First-principles data

Q: What does r²SCAN give for Nb₄CaO₆ in P4/mmm, tetragonal?
A: The plasma frequency is 3.39 eV, the rms Fermi velocity is 5.22 ×10⁵ m/s, the resistivity times mean free path is 23.0 ×10⁻¹⁶ Ω m², the lowest plasma frequency is 3.19 eV, the highest plasma frequency is 3.48 eV and the resistivity times mean free path along best axis is 22.8 ×10⁻¹⁶ Ω m².

Task: estimate the r²SCAN result for VCu₁₂As₃S₁₆ in R3c, rhombohedral.
Answer: energy of formation -0.39 eV per atom

Task: estimate the r2SCAN+rVV10 result for C16H16N2O2 in P-1.
Answer: mean Bader charge (C) 0.18 e, mean Bader charge (H) 0.07 e, mean Bader charge (O) -1.16 e and mean Bader charge (N) -0.85 e

Q: What does r2SCAN+U give for Mn₃GdRa₄O₁₂ in R-3m, rhombohedral?
A: The magnetisation is 0.60 T and the spin polarisation at Fermi level is 93 %.

Q: What does r²SCAN give for YMg2Sn in P4/mmm?
A: The mean interband ε2 from 800 to 2500 nm is 20.

Q: What does r²SCAN give for F-Sm₂Si₂O₇?
A: The electron density of states mass is 0.54 m_e, the effective density of conduction states at 300 K is 1e+19 per cm³, the distance to the next conduction band is 0.17 eV, the hole mass is 14 m_e, the hole density of states mass is 11 m_e and the effective density of valence states at 300 K is 9.4e+20 per cm³.

Q: What does r²SCAN give for MoHfN in P4/nmm, tetragonal?
A: The quadrupole coupling size (Mo) is 1.60 MHz, the highest NQR line (Mo) is 0.480 MHz, the field gradient Vzz (N) is 1.42 ×10²¹ V/m², the field gradient's asymmetry (N) is 0.00, the quadrupole coupling size (N) is 0.701 MHz and the highest NQR line (N) is 0.526 MHz.

Task: estimate the r²SCAN result for SnRh₂SrP in P4/nmm, tetragonal.
Answer: nearest neighbours (Rh–P) 2.31 Å, nearest neighbours (Rh–Sn) 2.73 Å and nearest neighbours (Sr–Rh) 3.21 Å

Task: estimate the r²SCAN result for Pd₃Ca₂Si₂ in C2/m, monoclinic.
Answer: elastic constant (C11) 115 GPa, elastic constant (C12) 52.0 GPa, elastic constant (C13) 30.2 GPa, elastic constant (C22) 127 GPa, elastic constant (C23) 56.6 GPa and elastic constant (C33) 155 GPa

Q: What does r²SCAN give for Mn₂Cu₁₀Sb₄S₁₃ in I-42m, tetragonal?
A: The net moment is 0.00 μB per atom.

Task: estimate the r2SCAN+rVV10 shifted to the HSE06 gap result for NpAgLiCl₆ in P-31c, trigonal.
Answer: refractive index at 589 nm (across c) 1.96 and refractive index at 589 nm (along c) 1.95

Q: What does r²SCAN give for Co₄Zr₃Hf₃ in Amm2, orthorhombic?
A: The volume is 17.4 Å³ per atom.